At the optB88-vdW//rev-vdW-DF2 level, SiClI(ads) on hex. MoSi$_{2}$(10$\bar{1}$1) (Si-term.) (remark: the same calculation in rev-vdW-DF2 missed its lab check; the surface itself rearranges) shows a ΔE$_{f}$ [HCl(g)/SiH$_{4}$(g)/HI(g)/H$_{2}$(g) reference] of -2.73 eV.

At the optB88-vdW//rev-vdW-DF2 level, MoCp2 adsorbed on Mo(111) (remark: the same calculation in rev-vdW-DF2 missed its lab check) shows a reaction energy of formation from solid molybdenum, gaseous CH$_{4}$ and gaseous H$_{2}$ of 7.70 eV.